{"compound": "Zr₃IrCu₂Al₃", "space_group": "P6̄2m, No. 189", "system": "12 GPa", "method": "r2SCAN meta-GGA", "density of states N(E) averaged over approximately E_F ± 0.2 eV [states/eV per atom]": 0.700}
{"compound": "Ni2In3", "space_group": "P-3m1", "system": "+2.4% uniaxial strain along [0001]", "method": "r2SCAN meta-GGA", "remark": "doubtful", "ΔE vs. the undeformed cell [meV/atom]": 5.219}
{"compound": "Sr₄MgZn₃Ge₄", "space_group": "C2/m, No. 12", "method": "HSE06 hybrid DFT", "density of states N(E) averaged over approximately E_F ± 0.4 eV [states/eV per atom]": 0.149}
{"compound": "AlB2-type PuB2", "space_group": "P6/mmm", "system": "+2% uniaxial strain along [0001]", "method": "PBEsol+SOC", "remark": "not the ground state", "net magnetization [μB per atom]": 1.03}
{"compound": "Co₃CuNi₄", "space_group": "P4/mmm, No. 123", "system": "in the Co₃CuAl₄ lattice", "method": "DFT (PBEsol)", "net magnetization [μB per atom]": 0.95}
{"compound": "pyrochlore-type indium disilicate", "method": "SCAN+rVV10", "hole eff. mass (directional harmonic avg.) [m0]": 1.612}
{"compound": "RbTlAu2I4", "space_group": "I222", "method": "DFT-LDA", "cell volume per atom [Å3/atom]": 34.5}
{"compound": "In₂Al₄As₅Sb", "space_group": "P3m1, No. 156", "system": "(0001) biaxial strain, ε_∥ = +1%, ε_⊥ = 0", "method": "HSE06 hybrid DFT", "calculated minimum direct energy gap [eV]": 1.071, "hole eff. mass (directional harmonic avg.) [m0]": 0.256, "ΔE vs. the undeformed cell [meV/atom]": 2.462, "mean in-plane stress (negative in compression) [GPa]": 1.532}